Calculated properties

## rhombohedral Fe₂BiTiO₆ in R3
PBEsol results
remark: not the ground state
N(E) within ~0.2 eV of EF: 0.571 states/eV per atom
spin polarization near the Fermi level: -99.13 %
max. atomic spin moment ms: 3.498 μB

## hexagonal molybdenum mononitride (MoN) in P6₃/mmc, under biaxial strain of +1.6% in the (101̄0) plane, other dimensions fixed
LDA results
N(E) within ~0.2 eV of EF: 0.426 states/eV per atom

## tetragonal Al₄CuRh in P4/mmm
PW91 results
N(E) within ~0.2 eV of EF: 0.454 states/eV per atom

## L12 Ir₃Zr in Pm3̄m, (001) plane strained biaxially by +1%
PW91 results
N(E) within ~0.2 eV of EF: 0.717 states/eV per atom
average band velocity magnitude at EF: 4.997 10⁵ m/s

## tetragonal ordered NiS₀.₅Se₀.₅ in P4mm
rev-vdW-DF2 results
N(E) within ~0.2 eV of EF: 1.173 states/eV per atom
average band velocity magnitude at EF: 3.155 10⁵ m/s
G_Hill: 14.51 GPa
modulus of elasticity (Hill average): 38.44 GPa
elastic tensor component C11: 63.48 GPa
elastic tensor component C12: 40.95 GPa

## orthorhombic CuSbF₄ in Cmmm, under 12 GPa pressure
PBEsol results
remark: doubtful
N(E) within ~0.2 eV of EF: 0.437 states/eV per atom

## orthorhombic InCd₃ in Immm, -0.8% [100] uniaxial strain
r2SCAN results
N(E) within ~0.2 eV of EF: 0.289 states/eV per atom
average band velocity magnitude at EF: 13.20 10⁵ m/s

## tetragonal ZnGeO₂ in P4/nmm
r2SCAN results
N(E) within ~0.2 eV of EF: 0.132 states/eV per atom

## InBP2 in P-3m1
r2SCAN+SOC results
N(E) within ~0.2 eV of EF: 0.340 states/eV per atom

## simple cubic elemental bismuth
r2SCAN results
N(E) within ~0.2 eV of EF: 0.550 states/eV per atom

## A15 PtNb₃ in Pm3̄n, (001) plane strained biaxially by -1%
r2SCAN results
N(E) within ~0.2 eV of EF: 1.179 states/eV per atom
energy relative to the unstrained structure: 5.350 meV per atom
avg. in-plane stress (+ = tension): -4.779 GPa

## orthorhombic WVHf in Imma
revPBE results
N(E) within ~0.2 eV of EF: 1.245 states/eV per atom